Formula  Symmetry  Theory  Result
tetragonal Mn2Co2NiIrGa2  P-4m2, #115  DFT-r2SCAN  G-modulus 91.1 GPa; tensile modulus 236 GPa; Poisson coefficient 0.29; density 10.4 g/cm^3; bulk modulus of elasticity 189 GPa; universal anisotropy factor AU 1.5
triclinic YPTeS3  P-1, #2  r2SCAN+rVV10  electron m* at 3° relative to [110] 0.54 m₀; electron m* at 7° relative to [1−1−1] 0.75 m₀; electron m* at 12° relative to [1−11] 1.9 m₀
triclinic Pb6B10O21  P-1, #2  DFT-r2SCAN  C45 -1.7 GPa; C46 -12.7 GPa; C56 11.9 GPa
Co(HSeO3)2·2H2O  P21/c  r2SCAN+U+rVV10  θCW 3.5 K
monoclinic Na3ScSb2Te6  C2/m, #12  r2SCAN+rVV10 shifted to the HSE06 gap  long-wavelength refractive index 3.51; ion-clamped dielectric constant 12.3; optical constant n at 589 nm 4.30; birefringence in the long-wavelength limit 0.653; optical anisotropy Δn (589 nm) 0.922; energy at which direct absorption first reaches 1 per micrometre 1.80 eV
tetragonal ordered Zr0.5Ti1.5Ru  P4/mmm, #123  DFT-r2SCAN  average Bader charge of Zr 0.00 e; average Bader charge of Ti 1.08 e; average Bader charge of Ru -1.62 e
trigonal GdYCBr2  P3m1, #156  r2SCAN+rVV10  electron DOS mass mde 0.96 m₀; Nc at 300 K 2.4e+19 cm⁻³; ΔE to next CB (same spin) 3.40 eV; opposite-spin CB edge relative to the overall CB minimum 0.35 eV; effective mass of holes 1.7 m₀; mdh* 2.9 m₀
orthorhombic Lu2CoB6  Pbam, #55  DFT-r2SCAN  Drude plasma energy ħΩ_p 2.32 eV; root-mean-square Fermi velocity 3.19 ×10⁵ m/s; product of resistivity and mean free path 31.7 ×10⁻¹⁶ Ω m²; smallest principal plasma frequency 1.64 eV; maximum Drude plasma frequency 3.26 eV; best-axis ρλ 16.8 ×10⁻¹⁶ Ω m²
tetragonal Sc4ZrRh  P4/mmm, #123  DFT-r2SCAN  zirconium electric field gradient (Vzz) 2.83 ×10²¹ V/m²; asymmetry parameter η of the Zr EFG tensor 0.00; absolute value of eQV_zz/h at the zirconium nucleus 12.0 MHz; highest pure quadrupole resonance frequency of zirconium 3.61 MHz; rhodium electric field gradient (Vzz) -0.90 ×10²¹ V/m²; asymmetry parameter η of the Rh EFG tensor 0.00
tetragonal ScPt2Cu  P4/mmm, #123  DFT-r2SCAN  real part ε1 of the complex permittivity for 633 nm light -1.0; imaginary relative permittivity (2nk) at 633 nm 37
rhombohedral Na3CePu3S8  R-3m, #166  r2SCAN+rVV10 shifted to the HSE06 gap  long-wavelength refractive index 2.54; ion-clamped dielectric constant 6.46; optical constant n at 589 nm 2.83; birefringence in the long-wavelength limit 0.545; optical anisotropy Δn (589 nm) 0.814; energy at which direct absorption first reaches 1 per micrometre 1.38 eV
tetragonal W8Cr  I4/mmm, #139  DFT-r2SCAN  G-modulus 156 GPa; tensile modulus 401 GPa; Poisson coefficient 0.29; density 18.2 g/cm^3; bulk modulus of elasticity 312 GPa; universal anisotropy factor AU 0.03